{"compound": "rock salt MgO", "system": "Sc-Sc pair (Sc(Mg)–Sc(Mg)), charge +1, spin 1/2, about D2h symmetry, nucleus: O with 4 Mg at 2.06 to 2.16 Å and 2 Sc at 2.15 to 2.16 Å, 2.15 Å from the atom with the most spin, mean of 2 alike", "method": "r2SCAN on HSE06 geometries", "remark": "in a test radical the isotropic part was over 25% off the all-electron value", "isotropic ¹⁷O hyperfine coupling a [MHz]": -1.06, "axial ¹⁷O hyperfine coupling b (A∥ = a + 2b) [MHz]": -4.22}
{"compound": "monoclinic HfO2", "system": "substitutional Lu impurity at the Hf site (Lu(Hf)), charge +1, spin 1, about C1 symmetry, nucleus: O with 3 Hf at 2.04 to 2.17 Å, 2.72 Å from the atom with the most spin", "method": "DD-PBE0 on HSE06 geometries", "remark": "a lower, rearranged state exists", "isotropic ¹⁷O hyperfine coupling a [MHz]": -5.92, "axial ¹⁷O hyperfine coupling b (A∥ = a + 2b) [MHz]": -6.50, "quadrupole coupling eQVzz/h of ¹⁷O [MHz]": -1.43, "net spin on the atom (in its Voronoi cell) [electrons]": 0.078}
{"compound": "monoclinic ZrO2", "space_group": "P2_1/c", "system": "Cl-Ga pair (Cl(O)–Ga(Zr)), charge +1, spin 1/2, on the O site with 3 Zr at a mean 2.09 Å, about C1 symmetry, nucleus: O with 1 Ga at 1.89 Å and 2 Zr at 2.10 to 2.13 Å, 2.72 Å from the atom with the most spin", "method": "HSE", "remark": "this charge is never the stable one", "isotropic ¹⁷O hyperfine coupling a [MHz]": -3.71, "axial ¹⁷O hyperfine coupling b (A∥ = a + 2b) [MHz]": -4.19, "quadrupole coupling eQVzz/h of ¹⁷O [MHz]": -3.62, "field-gradient asymmetry η": 0.68, "net spin on the atom (in its Voronoi cell) [electrons]": 0.022, "net s spin on the atom (in its PAW sphere) [electrons]": 0.001}
{"compound": "alpha-quartz SiO2", "space_group": "P3221", "system": "Tc on Si's site, charge -1, spin 2, about C2 symmetry, nucleus: O with 2 Si at 1.60 to 1.61 Å, 3.98 Å from the atom with the most spin, mean of 2 alike", "method": "DD-PBE0 on HSE06 geometries", "isotropic ¹⁷O hyperfine coupling a [MHz]": -0.59, "axial ¹⁷O hyperfine coupling b (A∥ = a + 2b) [MHz]": -0.21, "quadrupole coupling eQVzz/h of ¹⁷O [MHz]": -5.38, "net spin on the atom (in its Voronoi cell) [electrons]": 0.002}
{"compound": "β-Ga2O3", "space_group": "C2/m", "system": "Os on Ga's site, charge +1, spin 1, on the Ga site with 6 O at a mean 2.00 Å, about Cs symmetry, nucleus: O with 2 Ga at 1.86 to 1.97 Å and 1 Os at 1.99 Å, 1.99 Å from the atom with the most spin, mean of 2 alike", "method": "DD-PBE0 on HSE06 geometries", "isotropic ¹⁷O hyperfine coupling a [MHz]": -4.75, "axial ¹⁷O hyperfine coupling b (A∥ = a + 2b) [MHz]": -6.78, "quadrupole coupling eQVzz/h of ¹⁷O [MHz]": 4.88, "net spin on the atom (in its Voronoi cell) [electrons]": 0.078}
{"compound": "sapphire (Al2O3)", "system": "Zn-Zr pair (Zn(Al)–Zr(Al)), charge +1, spin 1/2, about C1 symmetry, nucleus: O with 4 Al at 1.88 to 2.04 Å, 2.42 Å from the atom with the most spin", "method": "r2SCAN on HSE06 geometries", "remark": "in a test radical the isotropic part was over 25% off the all-electron value", "isotropic ¹⁷O hyperfine coupling a [MHz]": -33.5, "axial ¹⁷O hyperfine coupling b (A∥ = a + 2b) [MHz]": -32.8}
{"compound": "Si2N2O", "space_group": "Cmc2_1", "system": "B-C pair (B(Si)–C(N)), charge -1, spin 1/2, about C1 symmetry, nucleus: O with 1 B at 1.49 Å and 1 Si at 1.59 Å, 2.56 Å from the atom with the most spin", "method": "HSE", "isotropic ¹⁷O hyperfine coupling a [MHz]": -14.4, "axial ¹⁷O hyperfine coupling b (A∥ = a + 2b) [MHz]": -4.55, "quadrupole coupling eQVzz/h of ¹⁷O [MHz]": -6.43, "field-gradient asymmetry η": 0.17, "net spin on the atom (in its Voronoi cell) [electrons]": 0.028, "net s spin on the atom (in its PAW sphere) [electrons]": 0.002}
{"compound": "ZrHfO4", "space_group": "Pc", "system": "Si-O pair (Si(Hf)–O(i)), polar orthorhombic phase, Hf and Zr in alternate (001) planes, charge +1, spin 1/2, about C1 symmetry, nucleus: O with 1 Si at 1.80 Å, 2 Zr at 2.12 to 2.79 Å and 1 Hf at 2.31 Å, 2.49 Å from the atom with the most spin", "method": "HSE", "remark": "this charge is never the stable one", "isotropic ¹⁷O hyperfine coupling a [MHz]": -4.60, "axial ¹⁷O hyperfine coupling b (A∥ = a + 2b) [MHz]": -3.23, "quadrupole coupling eQVzz/h of ¹⁷O [MHz]": -3.28, "field-gradient asymmetry η": 0.08, "net spin on the atom (in its Voronoi cell) [electrons]": 0.017, "net s spin on the atom (in its PAW sphere) [electrons]": 0.001}
{"compound": "rutile SnO2", "system": "F-N pair (F(O)–N(O)), charge +1, spin 1/2, about C2v symmetry, nucleus: O with 3 Sn at 2.01 to 2.06 Å, 3.27 Å from the atom with the most spin, mean of 2 alike", "method": "DD-PBE0 on HSE06 geometries", "isotropic ¹⁷O hyperfine coupling a [MHz]": 1.38, "axial ¹⁷O hyperfine coupling b (A∥ = a + 2b) [MHz]": 0.20, "quadrupole coupling eQVzz/h of ¹⁷O [MHz]": 6.38, "net spin on the atom (in its Voronoi cell) [electrons]": -0.003}
{"compound": "tetragonal TiSrO3", "space_group": "I4/mcm", "system": "substitutional Mn impurity at the Ti site (Mn(Ti)), charge -1, spin 2, about C1 symmetry, nucleus: O with 1 Ti at 1.93 Å, 1 Mn at 1.94 Å and 4 Sr at 2.71 to 2.79 Å, 1.94 Å from the atom with the most spin", "method": "HSE", "remark": "some of the distortion may be the host's own", "isotropic ¹⁷O hyperfine coupling a [MHz]": 0.27, "axial ¹⁷O hyperfine coupling b (A∥ = a + 2b) [MHz]": 1.34, "quadrupole coupling eQVzz/h of ¹⁷O [MHz]": -3.07, "field-gradient asymmetry η": 0.11, "net spin on the atom (in its Voronoi cell) [electrons]": 0.016, "net s spin on the atom (in its PAW sphere) [electrons]": -0.001}
{"compound": "rutile GeO2", "system": "substitutional Fe impurity at the Ge site (Fe(Ge)), charge +1, spin 3/2, about D2h symmetry, nucleus: O with 1 Fe at 1.88 Å and 2 Ge at 1.91 Å, 1.88 Å from the atom with the most spin, mean of 2 alike", "method": "DD-PBE0 on HSE06 geometries", "isotropic ¹⁷O hyperfine coupling a [MHz]": -3.72, "axial ¹⁷O hyperfine coupling b (A∥ = a + 2b) [MHz]": 4.47, "quadrupole coupling eQVzz/h of ¹⁷O [MHz]": 8.74, "net spin on the atom (in its Voronoi cell) [electrons]": -0.016}
{"compound": "C-type Y2O3", "system": "Si-vacancy pair (Si(Y)–V(O)), charge 0, spin 1/2, on the Y site with 6 O at a mean 2.28 Å, about C1 symmetry, nucleus: O with 1 Si at 1.68 Å and 3 Y at 2.41 to 2.48 Å, 1.68 Å from the atom with the most spin", "method": "r2SCAN on HSE06 geometries", "remark": "this charge is never the stable one; in a test radical the isotropic part was over 25% off the all-electron value", "isotropic ¹⁷O hyperfine coupling a [MHz]": -11.1, "axial ¹⁷O hyperfine coupling b (A∥ = a + 2b) [MHz]": -7.36}
{"compound": "hafnon (HfSiO4)", "system": "Al-Si pair (Al(Si)–Si(Hf)), charge -2, spin 1/2, about C1 symmetry, nucleus: O with 1 Si at 1.60 Å and 1 Hf at 2.14 Å, 2.42 Å from the atom with the most spin", "method": "DD-PBE0 on HSE06 geometries", "isotropic ¹⁷O hyperfine coupling a [MHz]": -91.3, "axial ¹⁷O hyperfine coupling b (A∥ = a + 2b) [MHz]": -7.43, "quadrupole coupling eQVzz/h of ¹⁷O [MHz]": 2.65, "net spin on the atom (in its Voronoi cell) [electrons]": 0.063}
{"compound": "rutile TiO2", "space_group": "P42/mnm", "system": "Tc on Ti's site, charge -1, spin 1, about D2h symmetry, nucleus: O with 3 Ti at 1.93 to 1.99 Å, 5.39 Å from the atom with the most spin, mean of 4 alike", "method": "HSE", "isotropic ¹⁷O hyperfine coupling a [MHz]": -0.25, "axial ¹⁷O hyperfine coupling b (A∥ = a + 2b) [MHz]": -0.17, "net spin on the atom (in its Voronoi cell) [electrons]": 0.002, "net p spin on the atom (in its PAW sphere) [electrons]": 0.001}
{"compound": "zircon (ZrSiO4)", "system": "Al-vacancy pair (Al(Si)–V(O)), charge +2, spin 1/2, about C1 symmetry, nucleus: O with 1 Si at 1.62 Å and 2 Zr at 2.18 to 2.28 Å, 2.45 Å from the atom with the most spin", "method": "HSE", "isotropic ¹⁷O hyperfine coupling a [MHz]": -4.39, "axial ¹⁷O hyperfine coupling b (A∥ = a + 2b) [MHz]": -2.42, "net spin on the atom (in its Voronoi cell) [electrons]": 0.011, "net s spin on the atom (in its PAW sphere) [electrons]": 0.001, "net p spin on the atom (in its PAW sphere) [electrons]": 0.010}